Task: estimate the HSE06 result for the (1 0 0) surface of ScPtCu in I4mm (8.4 Å film).
Answer: work function φ 3.82 eV

Task: estimate the BEEF-vdW result for the (0 0 1) surface of Sc₆Rh₅Ge in Immm (20.5 Å film).
Answer: electronic density of states near the Fermi level (within about 0.2 eV) 0.597 states/eV per atom

Task: estimate the HSE06 result for neutral Hf(Pt) (site 1 of 5) in MgHfPt₁₄ in P4/mmm (32-atom cell, from the pure elements) (remark: doubtful: it includes the strain energy of another functional's geometry).
Answer: E_form -4.49 eV

Task: estimate the MS0 result for the (112̄0) surface of GaAl₅ in P6̄m2 (4.3 Å film) (remark: doubtful: it includes the strain energy of another functional's geometry).
Answer: surface energy 1.00 J/m2